Q: What does DFT-PBEsol give for Zr$_2$PdAu (No. 225)?
A: The electronic DOS in a window of about ±0.2 eV centered on the Fermi energy is 1.138 states/eV per atom, the avg. Fermi velocity v$_F$ is 4.073 10⁵ m/s, the C$_{11}$ is 145.3 GPa, the C$_{12}$ is 155.4 GPa and the C$_{44}$ is 32.81 GPa.

Task: estimate the MACE-MPA-0 (machine-learned potential) result for WPd$_2$Ag (No. 123) ((001)-plane biaxial strain: +1.5%, cell clamped out of plane).
Answer: wavenumber of the lowest-lying optical phonon at the Brillouin zone centre (negative if imaginary) 73.59 1/cm

Q: What does r²SCAN+D3(BJ)-ATM give for Rb3YCl6 (R-3) (remark: without LO-TO splitting)?
A: The ω$_{max}$(Γ) is 270 1/cm.

Q: What does PET-OMat-S (machine-learned potential) give for Hf2CN4 (P-3m1)?
A: The E$_f$ is -1.21 eV atom⁻¹.

Task: estimate the DFT-PBEsol result for Be$_3$Zn$_3$S$_5$Se (No. 156) (-1% biaxial strain parallel to (0001)) (remark: without LO-TO splitting).
Answer: ω$_{max}$(Γ) 625 1/cm

Q: What does DFT (r2SCAN) give for BaSrCuO$_2$Se (No. 139) (+0.5% biaxial strain parallel to (001))?
A: The electronic DOS in a window of about ±0.4 eV centered on the Fermi energy is 0.333 states/eV per atom, the total energy per atom referenced to zero strain is 0.654 meV/atom and the average in-plane stress (tensile positive) is 1.002 GPa.

Q: What does LDA (VWN) give for MgAgAl (No. 63)?
A: The electronic DOS in a window of about ±0.2 eV centered on the Fermi energy is 0.295 states/eV per atom.

Task: estimate the HISS+SOC result for NbVN$_2$ (No. 156).
Answer: calculated VBM–CBM gap 0.00 eV